{"compound": "hydroxylated α-cristobalite SiO₂(101) (single silanols, 4.9 OH/nm²)", "system": "band of the Si-O stretch of OH bonded to Si (mixed with the motion of the slab's own bonds; the higher in wavenumber of 2 such; 2 modes per cell) at the reacting site after the step O-H* + SiMe3(NC4H8) → O-SiMe2(NC4H8)* + CH4, 1.6 nm² surface cell", "method": "r2SCAN+rVV10", "remark": "such values missed their lab check in r2SCAN+rVV10; the product may have lower forms", "intensity-weighted centroid of the harmonic frequencies [1/cm]": 972, "harmonic frequency ω of the deuterated analog (D for H) [1/cm]": 949}
{"compound": "defect complex of an oxygen vacancy and an added hydrogen atom near the a-HfO₂/a-SiO₂ heterointerface", "system": "a-HfO₂ side of interface 1, d = 2.0 Å", "method": "HSE06 hybrid DFT", "remark": "one site in one model; the passivant doesn't stay bonded at the defect; a nearby site is lower; a lower state of another sort isn't counted; includes a wider rearrangement of the stack; this method missed its lab check", "+3/+1 trap level above the valence band edge of amorphous HfO₂ [eV]": 2.60}
{"compound": "the reactant complex of the gas-phase abstraction MoHCp(CO)3 + CH3 → MoCp(CO)3 + CH4", "system": "doublet", "method": "PBE0-D3(BJ)//ωB97X-D3(BJ)", "remark": "not checked against measurements", "relative enthalpy ΔH at 298 K (isolated reactants taken as zero) [kJ/mol]": -4.1}
{"compound": "Ag dissolved interstitially in low-k organosilicate glass (SiCOH) with two CH3 groups for every three Si", "system": "charge +2 e, most stable site in each amorphous cell, cell-averaged", "method": "r2SCAN meta-GGA", "remark": "the glass is a bond-switching model", "Bader charge of Ag [e]": 0.78, "total spin magnetic moment [μB]": 1}
{"compound": "MoN", "space_group": "Pnma, no. 62", "system": "one S atom captured by the N monovacancy, S coordinated by 6 Mo and 6 N", "method": "r2SCAN meta-GGA", "remark": "not checked against measurements; the small cell strains the interstitial, raising its energy", "E_b of interstitial S to the vacancy (no ZPE, E_b > 0 for attraction) [eV]": 4.33, "E_bind(S_i–vacancy) incl. ZPE (attraction positive) [eV]": 4.33}
{"compound": "hydrolytic cleavage of the silicon–oxygen bond of the SiO₂ model compound SiF₃-OSi(OH)F₂ facilitated by aqueous H₃PO₄", "system": "explicit solvation by 3 further H2O, 1 mol/L etchant, second pathway other than the lowest identified, proceeding associatively", "method": "ωB97M-V/C-PCM//B3LYP-D4", "remark": "this method missed its lab check; rough, as a constrained structure stands in for a saddle", "effective activation Gibbs energy at 25 °C (maximum rise above the lowest preceding minimum, reactants included) [kJ/mol]": 60.3}
{"compound": "NbC", "space_group": "Fm3̄m, no. 225", "system": "antimony at an interstitial site", "method": "PBEsol on r2SCAN geometries", "remark": "not checked against measurements; the ideal crystal is unstable in this method; it pushes an atom of C off its site", "Sb defect formation energy (reference: elemental bulk Sb) [eV]": 11.10}
{"compound": "the reaction Ni(iPr-amd)2* → Ni(CH3CH(CH2)NC(CH3)NCH(CH3)CH3)(iPr-amd)* + H* on Al/Ni-terminated NiAl(110) precovered with 1.8 CH3CH(CH2)CH3 per nm²", "system": "1.64 nm² cell, iPr-amd: N,N'-diisopropylacetamidinate", "method": "harmonic transition-state theory on RPBE//rev-vdW-DF2", "remark": "any barrier to entering the layer is left out; may be too fast, as any rise to the separated fragments isn't counted", "log₁₀ of the reaction probability per gas-surface collision at 300 °C, without blocking by the layer": -41.7}
{"compound": "the reaction Al(N(CH3)2)2(EtCp)* → Al(N(CH3)2)(EtCp)* + N(CH3)2* on Al/Ru-terminated RuAl(110)", "method": "rev-vdW-DF2", "remark": "this method puts whole depositions too far uphill; an adsorbate's ring lies on the surface, and has nearly left its metal", "reaction energy at infinite separation of the adsorbed species [eV]": 0.54}
{"compound": "wurtzite AlN", "space_group": "P63mc", "system": "Ti on Al's site, net spin 1 μB at charge 0 and 2 μB at charge -1", "method": "HSE06 hybrid DFT", "remark": "such barriers missed their lab check, and real ones can be far lower", "ΔE_b for electron capture, q = 0 (classical, from potential energy curves along the configuration coordinate) [eV]": 0.00, "E_b (Marcus), electron capture, q = 0 [eV]": 0.00}
{"compound": "decomposition of Ni(CH₂CHCH₂)₂* to Ni(CH₂CHCH₂)(CH₂CHCH)* + H* on Ni/Si-terminated NiSi(111) preloaded with 2.6 H/nm²", "system": "supercell area of 1.16 nm²", "method": "harmonic transition-state theory on r2SCAN+rVV10//rev-vdW-DF2", "remark": "the same calculation in rev-vdW-DF2 missed its lab check on clean surfaces' barriers; the layer rearranges into a higher form than its reference, and a lower one may exist; may be too fast, as any rise to the separated fragments isn't counted", "log10(k_1/s⁻¹), forward step, T = 200 °C": 5.7, "log10(k_1/s⁻¹), forward step, T = 300 °C": 6.9, "log10(k_1/s⁻¹), forward step, T = 400 °C": 7.8, "log₁₀ of the reaction probability per gas-surface collision at 300 °C, without blocking by the layer": 0.0}
{"compound": "amorphous Ga-Zn oxide (Ga:Zn = 1:2)", "system": "Zn atom (with a share of the trapped electrons; neighbours O at 2.01, 2.02, 2.10 and 2.45 Å; nearest metal Zn at 2.61 Å; 1.61 Å from the defect) at an O vacancy (charge 0; the missing O was bonded to 4 Zn; nearest metals Zn at 1.5 Å, Zn at 1.6 Å, Zn at 1.9 Å, Zn at 2.2 Å and Zn at 3.1 Å)", "method": "r2SCAN meta-GGA", "remark": "such values missed their lab check; a learned potential made the glass", "⁶⁷Zn quadrupolar coupling constant C_Q [MHz]": 26.4, "electric field gradient asymmetry parameter": 0.25}